First-principles data

r²SCAN gives an O atom (bonded to 1 In, 1 Ga and 1 Zn; 2.67 Å from the defect) at an O vacancy holding one H (charge -1; as H on metal; the missing O was bonded to 2 In and 2 Zn; nearest metals Zn at 1.7 Å, Zn at 1.9 Å, In at 2.7 Å, In at 2.7 Å and Ga at 3.2 Å) in amorphous InGaZnO4 quenched at 270 K/ps (remark: not checked against measurements; a learned potential made the glass; metals trap two of the electrons, and in HSE06 such forms are almost never as stable as charge +1; includes a lasting rearrangement of the glass; without the cell's charged background, about 0.2 eV higher per unit of positive charge; with the core hole its sign may differ) an O 1s binding energy shift in the initial-state approximation, relative to the O mean in the pristine film of -0.10 eV and a defect-induced initial-state shift in the O 1s binding energy of the same atom of 0.41 eV.